TiMoSi4 (No. 38)
functional: DFT (PBE)
volume: 14 Å³ per atom